Computed values

At the r²SCAN+rVV10 level, amorphous Si79Mg13Al8 oxide (remark: a learned potential made the glass) shows a density of 2.452 g/cm³, a Young's modulus of 80.5 GPa, a mean coordination of the cations of 4.15, a mean bond length of 1.701 Å and a formation energy of -2.98 eV/atom.
At the r²SCAN with HSE06's shift level, a-Hf–Si–O–N (19.2 at.% Hf, 19.2 at.% Si, 30.8 at.% O and 30.8 at.% N) (remark: a learned potential made the glass) shows a computed Tauc gap of 3.75 eV and a refractive index at 633 nm of 2.153.
According to r²SCAN+rVV10, a-Bi–Al–W–Te–O (13.9 at.% Bi, 7.5 at.% Al, 3.6 at.% W, 10.7 at.% Te and 64.3 at.% O) (remark: a learned potential made the glass) has a density of 6.542 g/cm³, a Young's modulus of 54.3 GPa, a mean coordination of the cations of 4.79, a mean bond length of 2.090 Å and a formation energy of -1.77 eV/atom.
According to r²SCAN+rVV10, a-GeSiSe (atomic ratio Ge:Si:Se = 12:50:38) (remark: a learned potential made the glass) has a density of 3.541 g/cm³, a Young's modulus of 49.7 GPa, a mean coordination of 3.24, a mean bond length of 2.360 Å and a formation energy of -0.106 eV/atom.
According to r²SCAN with HSE06's shift, a-SiTeSe (atomic ratio Si:Te:Se = 23:51:26) (remark: a learned potential made the glass; this method failed a lab check: Tauc gap, between like materials) has a computed Tauc gap of 1.17 eV.
According to r²SCAN+rVV10, amorphous Ag25Ge9Te66 (remark: a learned potential made the glass) has a density of 6.538 g/cm³, a Young's modulus of 31.3 GPa, a mean coordination of 3.82, a mean bond length of 2.830 Å and a formation energy of 0.0362 eV/atom.
At the DFT-HSE06 level, a-Al–La–Si–O (21.4 at.% Al, 12.1 at.% La, 5.4 at.% Si and 61.1 at.% O) (remark: a learned potential made the glass) shows a computed gap with tail states of 5.56 eV.
According to DFT-HSE06, a-Al–Si–O–N (24.8 at.% Al, 15.8 at.% Si, 40.4 at.% O and 19 at.% N) (remark: a learned potential made the glass) has a computed gap with tail states of 4.40 eV.
According to DFT-r2SCAN, a-InGeTe (atomic ratio In:Ge:Te = 20:29:51) (remark: a learned potential made the glass) has a static dielectric constant of 26.7.
According to r²SCAN+D3, a-GeSe (atomic ratio Ge:Se = 34:66) (remark: a learned potential made the glass) has a formation energy of -0.182 eV/atom.
According to r²SCAN+rVV10, amorphous Si88N12 at 2.376 g/cm³ (remark: a learned potential made the glass) has a Young's modulus of 127 GPa, a mean coordination of 3.84, a mean bond length of 2.259 Å, a formation energy of 0.0572 eV/atom and a pressure of -1.3 GPa.
According to DFT-r2SCAN, a-In–Si–Ga–O (25.1 at.% In, 9.9 at.% Si, 3 at.% Ga and 62 at.% O) (remark: a learned potential made the glass) has a static dielectric constant of 11.5.
According to DFT-r2SCAN, amorphous Ni54Au46 (remark: a learned potential made the glass) has a density of 14.33 g/cm³, a mean coordination of 11.7 and a mean bond length of 2.659 Å.
According to DFT-r2SCAN, a-Zr–Al–Sc–O (18.8 at.% Zr, 13.4 at.% Al, 4 at.% Sc and 63.8 at.% O) (remark: a learned potential made the glass) has a static dielectric constant of 17.9.
According to r²SCAN+rVV10, a-Si–Y–O–N (28.1 at.% Si, 8.4 at.% Y, 52.7 at.% O and 10.8 at.% N) (remark: a learned potential made the glass) has a density of 3.189 g/cm³, a Young's modulus of 99.0 GPa, a mean coordination of the cations of 4.55, a mean bond length of 1.878 Å and a formation energy of -2.79 eV/atom.
At the r²SCAN+rVV10 level, a-Al–Zr–O (33 at.% Al, 5.8 at.% Zr and 61.2 at.% O) (remark: a learned potential made the glass) shows a density of 3.691 g/cm³, a Young's modulus of 159 GPa, a mean coordination of the cations of 4.97, a mean bond length of 1.878 Å and a formation energy of -3.30 eV/atom.
According to DFT-r2SCAN, a-Ta–Hf–O (21.7 at.% Ta, 8 at.% Hf and 70.3 at.% O) (remark: a learned potential made the glass) has a static dielectric constant of 20.6.
According to r²SCAN+rVV10, a-SbTeSe (atomic ratio Sb:Te:Se = 21:36:43) (remark: a learned potential made the glass) has a density of 5.372 g/cm³, a Young's modulus of 18.6 GPa, a mean bond length of 2.688 Å and a formation energy of -0.0313 eV/atom.
At the r²SCAN+rVV10 level, a-C:H (58 at.% C and 42 at.% H, 1.895 g/cc) (remark: a learned potential made the glass) shows a Young's modulus of 140 GPa, a mean coordination of 3.38, a mean bond length of 1.469 Å, a formation energy of 0.151 eV/atom and a pressure of 8.8 GPa.
According to r²SCAN+rVV10, amorphous Sn68Ge19In13 oxide (remark: a learned potential made the glass) has a density of 6.238 g/cm³, a Young's modulus of 121 GPa, a mean coordination of the cations of 5.62, a mean bond length of 2.038 Å and a formation energy of -1.74 eV/atom.
According to r²SCAN with HSE06's shift, a-Si–B–Al–O (26.1 at.% Si, 4.9 at.% B, 3.8 at.% Al and 65.2 at.% O) (remark: a learned potential made the glass) has a computed Tauc gap of 7.48 eV and a refractive index at 633 nm of 1.480.
According to r²SCAN with HSE06's shift, amorphous As33Sb32Te35 (remark: a learned potential made the glass) has a refractive index at 1550 nm of 5.091.
At the r²SCAN+rVV10 level, a-Ta–Zn–O (25.4 at.% Ta, 5.6 at.% Zn and 69 at.% O) (remark: a learned potential made the glass) shows a density of 7.401 g/cm³, a Young's modulus of 90.7 GPa, a mean coordination of the cations of 5.43, a mean bond length of 1.964 Å and a formation energy of -2.87 eV/atom.
According to DFT-r2SCAN, a-GeS4 (remark: a learned potential made the glass) has a static dielectric constant of 5.47.